Calculated properties

hybrid DFT (HSE06) predicts that Mo substituting for Si in 4H-carborundum in P63mc (4H, Si(k) site, charge state +1, 1 unpaired electron) (remark: rough, as its electronic state depends on the k-points; the force constants are rough) has a stretching force constant between Mo and C (the nearest C) of 14.8 eV/Å², a stretching force constant between Mo and C (the 2nd to 3rd nearest C) of 13.9 eV/Å² and a stretching force constant between Mo and C (the 4th nearest C) of 12.4 eV/Å².